Crystal	Symmetry	Case	Theory	Remark	Conduction-band effective mass [m_e]
F4La2S2Sr	I4/mmm	-	r²SCAN	-	0.57
Ba4Ca2GeSnTe8	C2/m	-	LDA	doubtful	0.25
C2N2S	Cmce	in the C2N2Se lattice	PBEsol	-	1.57
CdHgTe8Zn6	Cm	uniaxially strained by +3% along [010]	PBEsol	-	0.06